Simulation summary

Compound	Space group	Case	Method	Remark	Energy measured from that of the P3m1 ordering with an unlike-pair fraction of 22% [meV/atom]
ordered WS0.5SeTe0.5	P3m1	P3m1 configuration, 13% heteroatomic pairs	SevenNet-l3i5+D3(BJ) (machine-learned potential)	doubtful: a label or description may not fit the structure that was computed	4.858